Calculated properties

r2SCAN+rVV10 predicts that the band of the O-H stretch of hydrogen-bonded OH bonded to Si (the lower in wavenumber of 2 such; 7 modes per cell) on α-quartz SiO2(0001) with 9.7 geminal silanols per nm² (cell area 1.4 nm²) (remark: not checked against measurements) has an infrared intensity (per cell, field normal to the surface) of 43 km/mol.
r2SCAN+rVV10 gives the band of the Si-H stretch of SiH bonded to Ge (one mode per cell) at the reacting site after the step SiH3* → SiH* + H2(g) (at two bonded surface atoms (Ge-SiH3 and Ge-H)) on H-terminated Si(110) (apart from the reaction site) (cell area 1.3 nm²) (remark: not checked against measurements; this method's intensities are noisy on Si and Ge, and weak ones by twofold or more; the product may have lower forms) an infrared intensity (per cell, field normal to the surface) of 7.4 km/mol.
r2SCAN+rVV10 gives the band of the symmetric Mo-Cl stretch of Cl bonded to Mo (one mode per cell) at the reacting site before the step N-MoCl4* + NH3 → N-MoCl3(NH2)* + HCl (earlier: MoCl5 binds at N-H and loses Cl as HCl; one surface proton had also moved) on β-Si₃N₄(0001) with surface densities of 6.0 nm⁻² for NH₂ and 6.0 nm⁻² for NH (cell area 1.5 nm²) (remark: not checked against measurements; less sure, as it couples to atoms that were held) an infrared intensity (per cell, field normal to the surface) of 11 km/mol.